## H2S adsorbed on Ru(0001), with a full layer of H in fcc hollows, coverage 0.99 per nm², intact
r2SCAN+rVV10 results
deformation energy of the surface: 0.00 eV
deformation energy of the adsorbate: 0.00 eV
interaction energy of the deformed adsorbate and surface: -0.21 eV
nonlocal dispersion term of the adsorption energy: -0.14 eV
zero-point energy change on adsorption: 0.02 eV
highest harmonic wavenumber of the adsorbate: 2699 cm-1

## low-density a-InGaZnO₄ (ρ = 5.24 g/cm³), In atom (bonded to 4 O; to 5 O without the defect; 2.44 Å from the defect) at an O vacancy holding one H (charge +1; as H on metal; the missing O was bonded to 1 In, 2 Ga and 1 Zn; nearest metals Ga at 2.0 Å, Ga at 2.0 Å, Zn at 2.1 Å, In at 2.4 Å and Zn at 3.7 Å)
LAK on r2SCAN geometries results
remark: such values missed their lab check, which had only other elements; a learned potential made the glass; the structure isn't a minimum in HSE06
quadrupole coupling C_Q of ¹¹⁵In: -262 MHz

## α-cristobalite SiO₂(101) terminated by 4.9 non-geminal single silanol groups per nm², reaction Hf-O-H* + SiMe3(NMe2) → Hf-O-SiMe3* + HNMe2 (next cycle's ligand exchange; following O-H* + HfCl4 → O-HfCl3* + HCl and then O-HfCl3* + H2O → O-HfCl2(OH)* + HCl and then O-HfCl2(OH)* + H2O → O-HfCl(OH)2* + HCl and then O-HfCl(OH)2* + H2O → O-Hf(OH)3* + HCl; the grafted Hf is bonded to one O and one OH of the surface), lateral cell area of 1.63 nm²
r2SCAN+rVV10 results
Bader charge of the reacting O atom at the transition state: -1.25 e
Bader charge of the reacting H atom at the transition state: 0.48 e
Bader charge of the reacting Si atom at the transition state: 2.97 e
Bader charge of the reacting N atom at the transition state: -1.34 e

## Mo(110), with half a layer of O in threefold hollows (2×1), Hf atom (bonded to 4 Cl, and to 2 O of the surface) of intact adsorbed HfCl4, coverage 0.89 per nm²
RPBE ΔSCF on r2SCAN+rVV10 geometries results
remark: its lab check passed, but had no case like this; its calibration, in a metal, may not carry over; at best metastable, as a reacted form is lower; less sure for a transition metal in a compound
core-level Hf 4f7/2 binding energy (from the Fermi level, calibrated to one measured line): 16.51 eV

## silicon, B_Si-Feᵢ associate, charge 0, spin 3/2, about C3v symmetry, nucleus: Si with 4 Si at 2.35 to 2.36 Å, 4.62 Å from the atom with the most spin, mean of 3 alike
HSE06 results
remark: the isotropic part lacks core polarization
principal ²⁹Si hyperfine value (smallest in size): -3.17 MHz
principal ²⁹Si hyperfine value (middle in size): -3.28 MHz
principal ²⁹Si hyperfine value (largest in size): -4.58 MHz

## free-standing (011) slab of polar orthorhombic (Pca21) HfO₂ with 8 cation layers, polar c axis, 37 Å² surface cell with 3 H₂O adsorbed per face and 1 H⁺ moved from the P+ face to the P− face
r2SCAN+rVV10 results
remark: not checked against measurements
mean Bader charge of H2O bound to no cations (at the polarization's negative face): 0.00 e
mean bond length of H2O bound to 1 cation (at the polarization's negative face): 2.24 Å
mean Bader charge of H2O bound to 1 cation (at the polarization's negative face): 0.02 e

## wurtzite Al0.75Sc0.25N with Zn on 8.33% of the cation sites and Hf on 8.33% of the cation sites, stress-free, one quasi-random Al28Sc12Hf4Zn4N48 cell, single domain
HSE06 results
remark: not checked against measurements
elastic constant C11: 300 GPa
elastic constant C12: 145 GPa
elastic constant C13: 132 GPa
elastic constant C33: 204 GPa
elastic constant C44: 97 GPa

## a Ge dangling bond (backed by two Si and one Ge) near the interface of SiO2 on relaxed Si0.5Ge0.5(001), 1.4 Å into the Si0.5Ge0.5 from interface 1
HSE06 results
remark: one site in one model
net spin moment (charge state -1): 0.00 μB
length of the Ge atom's shortest bond, to Si (charge state -1): 2.409 Å
intrinsic atomic orbital (IAO) charge of the Ge atom (charge state -1): -0.23 e

## clean (110) surface of tungsten, C atom (bonded to 2 O and C, and to W of the surface) of intact adsorbed EtCOOH, coverage = 0.88/nm2
PBEsol ΔSCF on r2SCAN+rVV10 geometries results
remark: its lab check passed, but had no case like this
core-level C 1s binding energy (from the Fermi level, calibrated to one measured line): 286.58 eV

## aluminum nitride, Ga_Al defect, uncharged defects, concentration 1×10^20 cm^-3
HSE06 (partly with r2SCAN force constants) + T-matrix and Boltzmann transport results
remark: the same calculation in r2SCAN missed its lab check
lattice thermal conductivity at 300 K (perpendicular to c): 185 W/(m K)
lattice thermal conductivity at 300 K (along c): 181 W/(m K)

## gaseous Ru(CO)(PF3), name: carbonyl(trifluorophosphine)ruthenium
ωB97M-V without VV10//ωB97X-D3(BJ) results
remark: a ground state's spin is unsure
dipole moment: 4.48 D

## orthorhombic titanium disilicide (space group Fddd), free-standing 0.21 nm thick (001) film, 1 layer of atoms, conduction along [100] at a temperature of 300 K, axes a, b, c in order of increasing length
RPBE on rescaled r2SCAN geometries results
remark: not checked against measurements
ballistic conductance per width (Fermi level shifted by -0.2 eV): 4.33 G₀/nm
ballistic conductance per width (Fermi level shifted by -0.1 eV): 3.94 G₀/nm
ballistic conductance per width (Fermi level shifted by +0.1 eV): 3.90 G₀/nm
ballistic conductance per width (Fermi level shifted by +0.2 eV): 4.12 G₀/nm

## bare alpha-Al₂O₃ (0001), N atom (in C6H16NSi; bonded to 2 C and Si, and to Al of the surface) of reacted SiH3(NiPr2) (split into C6H16NSi (on Al and O) and H (on Al)), coverage = 0.73/nm2
r2SCAN on r2SCAN+rVV10 geometries results
remark: other products may be lower
Bader charge of N (ground state): -1.57 e
Bader charge of N (with the core hole, counting its charge): -1.36 e
adsorbate's gain of Bader electrons with the core hole (which overstates the charge transfer): 0.16

## cubic germanium (space group Fd3̄m), Hf on Ge's site at the intrinsic stacking fault on (111), q = 0
PBEsol on rescaled r2SCAN geometries (VASP) results
remark: not checked against measurements
segregation energy (on the site nearest the fault plane, negative if bound): -0.240 eV

## amorphous TiO₂ with 4.1 OH/nm², reaction C3H9Si* + H2 → C3H10Si + H* at a full inhibitor layer of (dimethylamino)trimethylsilane (bound by SiMe3(NMe2) + H* → SiC3H9* + C2H7N; 3.4 per nm²), 1.46 nm² supercell, gas pressure 10 Pa
transition-state theory on ωB97M-V//r2SCAN+rVV10 results
remark: r2SCAN+rVV10 missed its lab check on layers' densities and losses; one patch of a glass that a learned potential made; with estimated vibrations
log10 of the net rate per site in s⁻¹, ignoring competing reactions (150 °C): -25.2
log10 of the net rate per site in s⁻¹, ignoring competing reactions (250 °C): -19.9
log10 of the net rate per site in s⁻¹, ignoring competing reactions (350 °C): -16.3
log10 of the net rate per site in s⁻¹, ignoring competing reactions (450 °C): -13.7

## C-doped Σ9 (114)[11̄0] symmetric tilt grain boundary of fcc Cu, best interstitial site found, one segregated atom per 1.08 nm² of boundary plane
r²SCAN results
remark: this method missed its lab check
segregation energy from an interstitial site in bulk Cu (negative if bound): -0.54 eV